1. Sc3AsS2 (P-3m1), spin-orbit: if heavy: r2SCAN with the coupling to phonons Sommerfeld coefficient γ in r2SCAN, with any correction for spin-orbit coupling 9.71 mJ/(mol K²)
2. Sn$_{2}$Te$_{3}$ (P$\bar{3}$m1): Eliashberg theory (on r2SCAN's linear response, with PBEsol's spin-orbit correction) Sommerfeld coefficient γ in r2SCAN, with any correction for spin-orbit coupling 9.37 mJ/(mol K²), superconducting temperature by anisotropic Eliashberg theory in r2SCAN, with any correction for spin-orbit coupling 2.3 K, electron-phonon coupling λ 0.72, superconducting temperature by isotropic Eliashberg theory in r2SCAN, with any correction for spin-orbit coupling 2.2 K, spread of the superconducting gap over the Fermi surface in r2SCAN, with any correction for spin-orbit coupling 46 %, London penetration depth without defects in r2SCAN, with any correction for spin-orbit coupling 74 nm